Crystal & System & Functional & Remark & ΔE_rxn (species adsorbed separately) [eV] \\
\hline
CH₃OH* dissociation to CH₃O* + H* on CO/Rh(211) with 9.4 CO species/nm² & lateral cell area: 1.07 nm² & RPBE//rev-vdW-DF2 & not checked against measurements & 0.48 \\
reaction of adsorbed CH₃OH with adsorbed F to give adsorbed CH₃O and adsorbed HF on Ir(211) pre-covered with 12.8 F atoms per nm² & lateral cell area: 1.09 nm² & r2SCAN+rVV10//rev-vdW-DF2 & not checked against measurements; the layer rearranges into a higher form than its reference, and a lower one may exist; an adsorbed state may be short-lived & -0.38 \\